Computed values

Cu(111) (clean surface), inhibitor layer of octylphosphonic acid (bound by OctPO3H2 → PC8H18O3* + ½ H2), 1.48 nm² supercell by optB88-vdW//r2SCAN+rVV10 (remark: r2SCAN+rVV10 missed its lab check on layers' densities and losses) => reaction energy per added molecule (from 0 to 0.7 per nm²) -1.59 eV, reaction energy per added molecule (from 0.7 to 1.3 per nm²) -2.55 eV, reaction energy per added molecule (from 1.3 to 2 per nm²) -1.77 eV, reaction energy per added molecule (from 2 to 2.7 per nm²) -1.87 eV, reaction energy per added molecule (from 2.7 to 3.4 per nm²) -2.31 eV, reaction energy per added molecule (from 3.4 to 4 per nm²) -2.97 eV